First-principles data

Task: estimate the r2SCAN+rVV10 result for the reaction Si-C + H2 → Si-H + H-C of one molecule with one Si-C bond in amorphous SiCN:H dielectric whose H atomic fraction is 39% (represented by Si$_{36}$N$_{22}$C$_{28}$H$_{54}$) (at one 1.85 Å bond picked as typical, with the attacked Si bonded to 1 H, 1 N and 2 C, and the leaving C to 1 H and 3 Si at angles of 106°, 110° and 116° to the bond, at the transition state) (remark: the glass is a bond-switching model; other bonds change too).
Answer: attacked-Si Bader charge 2.82 e, QTAIM charge of the leaving C atom -1.76 e, partial charge (Bader) on the attacking H of the molecule -0.60 e and Bader charge q(H) of the transferred atom 0.11 e

Task: estimate the r2SCAN+rVV10 result for the reaction Si-CH3 + H2O → Si-OH + CH4 of one molecule with one Si-CH3 bond in a-SiC:H with 42 at.% H (modeled as Si$_{40}$C$_{44}$H$_{60}$) (at one 1.88 Å bond picked as typical, with the attacked Si bonded to 4 C, and the leaving C to 3 H and 1 Si at angles of 106°, 108° and 120° to the bond, with the molecule beside it, before it reacts) (remark: the glass is a bond-switching model).
Answer: attacked-Si Bader charge 2.78 e, QTAIM charge of the leaving C atom -0.75 e, QTAIM charge of the molecule's O atom -1.24 e and Bader charge q(H) of the transferred atom 0.61 e

Task: estimate the r2SCAN+rVV10 result for the reaction Si-O + HCl → Si-Cl + H-O of one molecule with one Si-O bond in methylated silica glass (SiCOH) with three Si atoms for every two methyl groups (simulation cell Si$_{27}$C$_{18}$O$_{45}$H$_{54}$) (prior to gas exposure, at one typical 1.62 Å bond between the Si to be attacked (bound to 4 O) and the leaving O (bound to 2 Si, bond angle 139°)) (remark: the glass is a bond-switching model).
Answer: attacked-Si Bader charge 3.26 e and QTAIM charge of the leaving O atom -1.65 e